First-principles data

crystal  case  theory  remark  d(Ru_mol···H_inh), shortest [Å]  precursor Ru height above the top non-hydrogen atom of the undisturbed layer [Å]  Bader charge of the adsorbate [e]
bare TiN(100)  (benzene)(1,3-cyclohexadiene)ruthenium adsorbed on a full inhibitor layer of acetylacetone (enol) (bound by Hacac → C5H7O2* + ½ H2; 3.4 per nm²), less one molecule per cell,, 1.78 nm² cell  r²SCAN+rVV10  its electronic state is in doubt  3.07  3.4  0.00
wurtzite CoO(0001) with 5.7 bridging OH per nm² (a model of native cobalt oxide)  bis(ethylcyclopentadienyl)ruthenium adsorbed on a full inhibitor layer of acetic acid (bound by AcOH + OH* → C2H3O2* + H2O; 5.7 per nm²), 1.40 nm² supercell  r²SCAN+rVV10  -  3.05  3.0  0.02